Simulation summary

## PoZr (space group P6₃/mmc), uniaxially strained by +0.5% along [11̄00]
PBEsol+SOC results
DOS near EF (about ±0.2 eV): 0.330 states/eV per atom
strain-induced change in total energy: 0.160 meV per atom
uniaxial tensile stress (negative in compression): 0.416 GPa

## Au₄BaBi₄ (space group I4/m)
PBEsol+D3(BJ) results
remark: doubtful
DOS near EF (about ±0.2 eV): 0.366 states/eV per atom

## Al₂Ni₃ (space group P4/mbm), P = 6 GPa
DFT (LDA) results
DOS near EF (about ±0.2 eV): 0.538 states/eV per atom

## AlMo₅V₄ (space group P4/mmm), at the lattice parameters of AlNb₄Mo₅
OFR2 results
DOS near EF (about ±0.2 eV): 1.200 states/eV per atom

## CdIn₆Sr₂ (space group P3̄m1)
r²SCAN+rVV10+SOC results
DOS near EF (about ±0.2 eV): 0.405 states/eV per atom

## Ge2Ga2S5 (space group P-3m1), -3.6% biaxial strain in the (0001) plane
SCAN results
DOS near EF (about ±0.2 eV): 0.137 states/eV per atom

## Ge₆NbV₂ (space group C222), biaxially strained by -1.5% in the (010) plane
DFT (r2SCAN) results
DOS near EF (about ±0.2 eV): 0.499 states/eV per atom
strain-induced change in total energy: 8.365 meV per atom
average in-plane stress (tensile positive): -5.908 GPa

## VTe3 (space group Cmcm), at 1 GPa
rev-vdW-DF2 results
DOS near EF (about ±0.2 eV): 0.529 states/eV per atom

## Sr4Ga3Ge (space group Pmm2)
LAK results
DOS near EF (about ±0.2 eV): 0.672 states/eV per atom

## Zr5WZn2 (space group I4/mmm)
MS-B86bl results
DOS near EF (about ±0.2 eV): 1.080 states/eV per atom

## NbNi₂ (space group Fd3̄m), biaxially strained by +1.6% in the (001) plane
LDA+SOC results
DOS near EF (about ±0.2 eV): 1.689 states/eV per atom

## PtTi₅ (space group Cmmm), uniaxially strained by +3% along [010]
DFT-PBEsol results
DOS near EF (about ±0.2 eV): 1.244 states/eV per atom
strain-induced change in total energy: 4.469 meV per atom
uniaxial tensile stress (negative in compression): 3.702 GPa

## Mn2FeCoC4 (space group I-4), -3.6% uniaxial strain along [001], other dimensions held
DFT (r2SCAN) results
DOS near EF (about ±0.2 eV): 0.480 states/eV per atom
spin polarization near EF: -13.28 %
largest atomic spin magnetic moment: 1.205 Bohr magnetons

## CoNiZr₄ (space group I422)
hybrid DFT (HSE06) results
DOS near EF (about ±0.2 eV): 0.790 states/eV per atom
C11: 160.8 GPa
C12: 163.2 GPa
C13: 72.79 GPa
C33: 135.7 GPa
C44: 25.83 GPa

## CFe₂ (space group I4/mcm)
PBEsol+SOC results
DOS near EF (about ±0.2 eV): 0.897 states/eV per atom
largest atomic spin magnetic moment: 1.690 Bohr magnetons
maximum magnitude of the site-projected orbital moment: 0.028 Bohr magnetons

## Hf₂Sn (space group I4/mmm), biaxially strained by +3% in the (001) plane
WC results
remark: doubtful: the average over energy may be far from the value at the Fermi level itself, and can even change the other way
DOS near EF (about ±0.2 eV): 0.562 states/eV per atom

## A15 Cr₃Pt (space group Pm3̄n), biaxially strained by +1.5% in the (111) plane
DFT (r2SCAN) results
DOS near EF (about ±0.2 eV): 1.434 states/eV per atom
strain-induced change in total energy: 4.392 meV per atom
average in-plane stress (tensile positive): 3.859 GPa

## AuInPd₄ (space group C2/m), biaxially strained by -1.6% in the (001) plane
DFT-PBEsol results
DOS near EF (about ±0.2 eV): 0.461 states/eV per atom
strain-induced change in total energy: 5.200 meV per atom
average in-plane stress (tensile positive): -3.310 GPa

## Cu₅SiSn (space group P4/mmm), -3% [110] uniaxial strain, lateral dimensions fixed
DFT (r2SCAN) results
DOS near EF (about ±0.2 eV): 0.268 states/eV per atom
strain-induced change in total energy: 7.793 meV per atom
uniaxial tensile stress (negative in compression): -5.907 GPa

## Pd4CuIn5 (space group P3m1), -2% biaxial strain in the (0001) plane
DFT-PBEsol results
DOS near EF (about ±0.2 eV): 0.404 states/eV per atom
strain-induced change in total energy: 3.476 meV per atom
average in-plane stress (tensile positive): -1.770 GPa

## PtTa (space group Pm3̄m)
PBEsol+SOC results
DOS near EF (about ±0.2 eV): 1.397 states/eV per atom

## Ag₂CoCuSn₄ (space group P3m1)
AM05 results
DOS near EF (about ±0.2 eV): 0.432 states/eV per atom

## PtRhW₆ (space group P4/mmm), uniaxially strained by -1% along [001]
DFT-PBEsol results
DOS near EF (about ±0.2 eV): 0.889 states/eV per atom
strain-induced change in total energy: 0.844 meV per atom
uniaxial tensile stress (negative in compression): -1.680 GPa

## AlTi₅W₄ (space group P4/mmm)
optB86b-vdW results
DOS near EF (about ±0.2 eV): 1.249 states/eV per atom

## Pt₃RuSi₄Sr₂ (space group P4̄m2)
LDA (VWN) results
DOS near EF (about ±0.2 eV): 0.391 states/eV per atom

## Cu7Ag (space group P-6m2), +1.5% biaxial strain in the (10-10) plane, other dimensions held
DFT (r2SCAN) results
DOS near EF (about ±0.2 eV): 0.332 states/eV per atom
strain-induced change in total energy: 4.705 meV per atom
average in-plane stress (tensile positive): 4.407 GPa

## hexagonal NNi₃
vdW-DF3-opt2 results
DOS near EF (about ±0.2 eV): 0.606 states/eV per atom

## In₃S₄ (space group C2/m)
MS0 results
DOS near EF (about ±0.2 eV): 0.161 states/eV per atom

## InAl3As4 (space group I4/mmm)
WC results
DOS near EF (about ±0.2 eV): 0.479 states/eV per atom

## Ca₂Ga₃MgPd₄ (space group P4̄m2)
HSE12+SOC results
DOS near EF (about ±0.2 eV): 0.319 states/eV per atom

## CoGe₂RuSi₂ (space group R3̄m)
WC results
DOS near EF (about ±0.2 eV): 0.341 states/eV per atom

## Ga₂Ti₅Zn (space group I4/mmm)
BEEF-vdW results
DOS near EF (about ±0.2 eV): 0.966 states/eV per atom